r2SCAN-D4/SMD//B3LYP-D4 run on SiH(NH2)2(NHSiH3) + H3PO4 reaction leading to SiH3(NH2) + P(O)(OH)2(OSiH(NH2)2) in an aqueous medium, 1 mol dm⁻³ in pure water, undissociated forms, no explicit solvent (remark: checked against only a few measurements) finished: Gibbs energy of reaction at 25 °C = -63.6 kJ/mol
ωB97M-V/SMD//B3LYP-D4 run on aqueous reaction H3PO4 + Sn(OH)2(CH3)(OSn(OH)3) → Sn(OH)3(OP(O)(OH)2) + Sn(OH)3(CH3), 1 mol dm⁻³ in pure water, undissociated forms, no explicit solvent (remark: checked against only a few measurements) finished: Gibbs energy of reaction at 25 °C = -10.6 kJ/mol, electronic energy of reaction = -2.3 kJ/mol
ωB97M-V/C-PCM//B3LYP-D4 run on the aqueous reaction HF + Si(OH)3(CH2NH2) → CH3(NH2) + SiF(OH)3, undissociated molecules at 1 mol/L in pure water, no explicit solvent (remark: checked against only a few measurements) finished: Gibbs energy of reaction at 25 °C = -150.6 kJ/mol
r2SCAN-D4/SMD//B3LYP-D4 run on the aqueous reaction HF + Ga(OH)2(OGa(OH)2(H2O))(H2O) → GaF(OH)2(H2O) + Ga(OH)3(H2O), undissociated molecules at 1 mol/L in pure water, no explicit solvent (remark: checked against only a few measurements; the continuum hydrates HF too weakly) finished: Gibbs energy of reaction at 25 °C = 0.9 kJ/mol
LC-ωPBE-D3(BJ)/SMD//B3LYP-D4 run on the aqueous reaction H2O + GeF(OH)2(OSiH3) → SiH3(OH) + GeF(OH)3, undissociated molecules at 1 mol/L in pure water, no explicit solvent (remark: checked against only a few measurements) finished: Gibbs energy of reaction at 25 °C = -1.7 kJ/mol
LC-ωPBE-D3(BJ)/SMD//B3LYP-D4 run on the aqueous reaction HCl + Sn(OH)2(CH3)(OSn(OH)3) → Sn(OH)3(CH3) + SnCl(OH)3, undissociated molecules at 1 mol/L in pure water, no explicit solvent (remark: checked against only a few measurements) finished: Gibbs energy of reaction at 25 °C = -58.3 kJ/mol
PBE0-D3(BJ)/SMD//B3LYP-D4 run on aqueous reaction H3PO4 + H8O6Si4 (SMILES O[Si]1(O)O[SiH2]O[SiH2]O[SiH2]O1) → Si(OH)2(OP(O)(OH)2)(OSiH2OSiH2OSiH2OH), 1 mol dm⁻³ in pure water, undissociated forms, no explicit solvent (remark: checked against only a few measurements) finished: Gibbs energy of reaction at 25 °C = 17.9 kJ/mol
r2SCAN-D4/SMD//B3LYP-D4 run on the aqueous reaction Cl2 + In(OH)2(AsH2)(H2O) → AsH2Cl + InCl(OH)2(H2O), undissociated molecules at 1 mol/L in pure water, no explicit solvent (remark: checked against only a few measurements) finished: Gibbs energy of reaction at 25 °C = -257.9 kJ/mol
r2SCAN-D4/SMD//B3LYP-D4 run on the aqueous reaction H2O + GeH(GeH3)(SiH3)2 → GeH4 + GeH(OH)(SiH3)2, undissociated molecules at 1 mol/L in pure water, no explicit solvent (remark: checked against only a few measurements) finished: Gibbs energy of reaction at 25 °C = 21.9 kJ/mol
r2SCAN-D4/SMD//B3LYP-D4 run on the aqueous reaction HF + SiH(OH)(SiH3)(OSiH3) → SiF(OH)(SiH3)(OSiH3) + H2, undissociated molecules at 1 mol/L in pure water, no explicit solvent (remark: checked against only a few measurements; the continuum hydrates HF too weakly) finished: Gibbs energy of reaction at 25 °C = -134.1 kJ/mol
LC-ωPBE-D3(BJ)/SMD//B3LYP-D4 run on reaction H2O + Si(OH)3(NHSiF3) → SiF3(NH2) + Si(OH)4 in aqueous solution, 1 mol dm⁻³ in pure water, undissociated forms, no explicit solvent (remark: checked against only a few measurements) finished: Gibbs energy of reaction at 25 °C = -42.2 kJ/mol
ωB97M-V/C-PCM//B3LYP-D4 run on the aqueous reaction H2O2 + SiH(SiH3)3 → H2O + SiH(SiH3)2(OSiH3), undissociated molecules at 1 mol/L in pure water, no explicit solvent (remark: checked against only a few measurements) finished: Gibbs energy of reaction at 25 °C = -480.0 kJ/mol
LC-ωPBE-D3(BJ)/SMD//B3LYP-D4 run on aqueous reaction HF + H11N5Si3 (SMILES N[Si]1(N)N[SiH2]N[SiH2]N1) → SiF(NH2)2(NHSiH2NHSiH2NH2), 1 mol dm⁻³ in pure water, undissociated forms, no explicit solvent (remark: checked against only a few measurements; the continuum hydrates HF too weakly) finished: Gibbs energy of reaction at 25 °C = -65.8 kJ/mol
LC-ωPBE-D3(BJ)/SMD//B3LYP-D4 run on reaction H2O + Si(GeH3)2(OSiH3)2 → Si(OH)(GeH3)(OSiH3)2 + GeH4 in aqueous solution, 1 mol dm⁻³ in pure water, undissociated forms, no explicit solvent (remark: checked against only a few measurements) finished: Gibbs energy of reaction at 25 °C = -101.3 kJ/mol
DLPNO-CCSD(T)/CBS//B3LYP-D4 plus ωB97M-V/SMD solvation run on reaction Si(OH)3(CH3) + H2O → CH4 + Si(OH)4 in aqueous solution, 1 mol dm⁻³ in pure water, undissociated forms, no explicit solvent (remark: checked against only a few measurements) finished: Gibbs energy of reaction at 25 °C = -100.1 kJ/mol
DLPNO-CCSD(T)/CBS//B3LYP-D4 plus ωB97M-V/SMD solvation run on reaction H2O + Sn(OH)3(OGa(OH)2(H2O)) → Ga(OH)3(H2O) + Sn(OH)4 in aqueous solution, 1 mol dm⁻³ in pure water, undissociated forms, no explicit solvent (remark: checked against only a few measurements) finished: Gibbs energy of reaction at 25 °C = -0.9 kJ/mol
DLPNO-CCSD(T)/CBS//B3LYP-D4 plus ωB97M-V/SMD solvation run on aqueous reaction HOOCCOOH + Si(OH)3(OAl(OH)2(H2O)) → Al(OH)2(OC(O)(C(O)(OH)))(H2O) + Si(OH)4, 1 mol dm⁻³ in pure water, undissociated forms, no explicit solvent (remark: checked against only a few measurements) finished: Gibbs energy of reaction at 25 °C = -0.5 kJ/mol
ωB97M-V/C-PCM//B3LYP-D4 run on SiF3(NHSiH3) + H2SO4 reaction leading to SiH3(NH2) + SiF3(OS(O)2(OH)) in an aqueous medium, 1 mol dm⁻³ in pure water, undissociated forms, no explicit solvent (remark: checked against only a few measurements) finished: Gibbs energy of reaction at 25 °C = 12.2 kJ/mol
DLPNO-CCSD(T)/CBS//B3LYP-D4 plus ωB97M-V/SMD solvation run on reaction HF + Si(OH)(NH2)3 → NH3 + SiF(OH)(NH2)2 in aqueous solution, 1 mol dm⁻³ in pure water, undissociated forms, no explicit solvent (remark: checked against only a few measurements; the continuum hydrates HF too weakly) finished: Gibbs energy of reaction at 25 °C = -92.8 kJ/mol
ωB97M-V/SMD//B3LYP-D4 run on aqueous reaction Si(NH2)3(N(CH3)(SiH3)) + H3PO4 → SiH3(NHCH3) + Si(NH2)3(OP(O)(OH)2), 1 mol dm⁻³ in pure water, undissociated forms, no explicit solvent (remark: checked against only a few measurements) finished: Gibbs energy of reaction at 25 °C = -83.4 kJ/mol, electronic energy of reaction = -92.8 kJ/mol
DLPNO-CCSD(T)/CBS//B3LYP-D4 plus ωB97M-V/SMD solvation run on the aqueous reaction Si(CH3)3(OSiH3) + H2O2 → Si(CH3)3(OOH) + SiH3(OH), undissociated molecules at 1 mol/L in pure water, no explicit solvent (remark: checked against only a few measurements) finished: Gibbs energy of reaction at 25 °C = 21.1 kJ/mol
PBE0-D3(BJ)/SMD//B3LYP-D4 run on reaction CH3C(O)OOH + GeH(GeH3)2(SiH3) → CH3COOH + GeH(GeH3)2(OSiH3) in aqueous solution, 1 mol dm⁻³ in pure water, undissociated forms, no explicit solvent (remark: checked against only a few measurements) finished: Gibbs energy of reaction at 25 °C = -394.4 kJ/mol
ωB97M-V/SMD//B3LYP-D4 run on the aqueous reaction HF + Zn(OH)(OGa(OH)2(H2O))(H2O)2 → Ga(OH)3(H2O) + ZnF(OH)(H2O)2, undissociated molecules at 1 mol/L in pure water, no explicit solvent (remark: checked against only a few measurements; the continuum hydrates HF too weakly) finished: Gibbs energy of reaction at 25 °C = 10.8 kJ/mol, electronic energy of reaction = 43.4 kJ/mol
ωB97M-V/C-PCM//B3LYP-D4 run on reaction H2O + Ge(OH)(SiH3)3 → Ge(OH)2(SiH3)2 + SiH4 in aqueous solution, 1 mol dm⁻³ in pure water, undissociated forms, no explicit solvent (remark: checked against only a few measurements) finished: Gibbs energy of reaction at 25 °C = -27.4 kJ/mol
r2SCAN-D4/SMD//B3LYP-D4 run on the aqueous reaction HCl + Zr(OH)3(NHZrF3) → ZrF3Cl + Zr(OH)3(NH2), undissociated molecules at 1 mol/L in pure water, no explicit solvent (remark: checked against only a few measurements) finished: Gibbs energy of reaction at 25 °C = -83.2 kJ/mol
r2SCAN-D4/SMD//B3LYP-D4 run on the aqueous reaction H3PO4 + [Si(OH)3(OAl(OH)3)]⁻ → Si(OH)3(OP(O)(OH)2) + [Al(OH)4]⁻, undissociated molecules at 1 mol/L in pure water, no explicit solvent (remark: checked against only a few measurements) finished: Gibbs energy of reaction at 25 °C = 33.8 kJ/mol
ωB97M-V/C-PCM//B3LYP-D4 run on H2SO4 + Si(OH)(OSiH3)3 reaction leading to H2O + Si(OSiH3)3(OS(O)2(OH)) in an aqueous medium, 1 mol dm⁻³ in pure water, undissociated forms, no explicit solvent (remark: checked against only a few measurements) finished: Gibbs energy of reaction at 25 °C = 17.3 kJ/mol
DLPNO-CCSD(T)/CBS//B3LYP-D4 plus ωB97M-V/SMD solvation run on aqueous reaction HF + H15FSi10 (SMILES F[SiH]1[SiH]2[SiH2][SiH]3[SiH2][SiH]([SiH2]2)[SiH2][SiH]1[SiH2]3) → H16F2Si10 (SMILES F[SiH](F)[SiH]1[SiH2][SiH]2[SiH2][SiH2][SiH2][SiH]([SiH2]2)[SiH2]1), 1 mol dm⁻³ in pure water, undissociated forms, no explicit solvent (remark: checked against only a few measurements; the continuum hydrates HF too weakly) finished: Gibbs energy of reaction at 25 °C = -82.5 kJ/mol
LC-ωPBE-D3(BJ)/SMD//B3LYP-D4 run on reaction H2O + Ti(OH)3(NHTi(OH)3) → Ti(OH)3(NH2) + Ti(OH)4 in aqueous solution, 1 mol dm⁻³ in pure water, undissociated forms, no explicit solvent (remark: checked against only a few measurements) finished: Gibbs energy of reaction at 25 °C = -73.9 kJ/mol
r2SCAN-D4/SMD//B3LYP-D4 run on conversion of Al(OH)2(OAl(OH)2(H2O))(H2O) into AlBr(OH)2(H2O) and Al(OH)3(H2O) by reaction with HBr in water, 1 mol dm⁻³ in pure water, undissociated forms, no explicit solvent (remark: checked against only a few measurements) finished: Gibbs energy of reaction at 25 °C = 6.9 kJ/mol
r2SCAN-D4/SMD//B3LYP-D4 run on reaction H2O2 + SiF(OH)3 → HF + Si(OH)3(OOH) in aqueous solution, 1 mol dm⁻³ in pure water, undissociated forms, no explicit solvent (remark: checked against only a few measurements; the continuum hydrates HF too weakly) finished: Gibbs energy of reaction at 25 °C = 58.0 kJ/mol
PBE0-D3(BJ)/SMD//B3LYP-D4 run on CH3COOH(aq) + Si(NH2)3(NHSiH3)(aq) → Si(NH2)3(OC(O)(CH3))(aq) + SiH3(NH2)(aq), 1 mol dm⁻³ in pure water, undissociated forms, no explicit solvent (remark: checked against only a few measurements) finished: Gibbs energy of reaction at 25 °C = -22.9 kJ/mol